Simulation summary

When YC₃O₆H₃ (No. 160) is calculated with r²SCAN, the lattice constant a is 10.36 Å, the cell parameter along the c axis is 3.963 Å, the crystallographic density Dx is 3.029 g cm⁻³ and the mean NN distance is 1.268 Å.
We ran HSE06 on BaGeAs₂O₈ (No. 12) ((001) in-plane biaxial strain of -0.5%) and found that its lattice constant a is 8.142 Å, its length of lattice vector b is 5.290 Å, its cell parameter along the c axis is 7.862 Å, its crystallographic density Dx is 4.798 g cm⁻³ and its strain component in the direction normal to (001) is 0.265 %.
When Ga₂Mg (No. 227) is calculated with r²SCAN, the lattice constant a is 7.606 Å, the crystallographic density Dx is 4.944 g cm⁻³ and the mean NN distance is 2.844 Å.
We ran r²SCAN on ordered Ba₀.₅Sr₀.₅Mg₂InGa (No. 38) and found that its lattice constant a is 6.676 Å, its length of lattice vector b is 6.654 Å, its cell parameter along the c axis is 12.13 Å, its crystallographic density Dx is 4.260 g cm⁻³ and its mean NN distance is 2.924 Å.